Calculated properties

B4P3N (space group P-43m)
functional: HSE
calculated smallest direct gap: 1.393 eV